GGA-PBEsol gives neutral Vac_Ta in Ga4Zn2Ta (I4/mmm) (supercell of 28 atoms) a density of states within about 0.4 eV of the Fermi level of 0.231 states/eV per atom.
r²SCAN+rVV10 gives ZnAgY4 (P4/mmm) a density of states within about 0.2 eV of the Fermi level of 1.282 states/eV per atom.
r²SCAN gives PtNaCsAs2 (Cmcm) an energy of formation of -0.61 eV/atom.
r²SCAN gives a film, in (10-10) orientation, of SnTi2 (thickness ~8 Å, Ga replacing the outermost Sn atoms) a net moment of 0.36 μB/atom.